Simulation summary

[DFT (PBEsol)] L10 NiFe (P4/mmm), (110) surface, 3.5 Å film: average nearest-neighbor distance ⟨dNN⟩ = 2.393 Å, distance between the top and bottom atomic planes of the slab = 1.694 Å, smallest interatomic separation = 2.370 Å
[DFT-LDA] WMoMgCdO₈ (P2): mixing energy relative to CdMgW₂O₈ and CdMgMo₂O₈ in the P2 structure = 1.619 meV/atom
[DFT (PBE)] Al₃Ag(010) (C2/m), film 5.9 angstroms in thickness: average nearest-neighbor distance ⟨dNN⟩ = 2.735 Å, distance between the top and bottom atomic planes of the slab = 4.226 Å, smallest interatomic separation = 2.678 Å
[r²SCAN+rVV10] SnGeCr₄Si₂Se₁₂, free-standing 2D crystal: largest atomic spin magnetic moment = 2.979 μB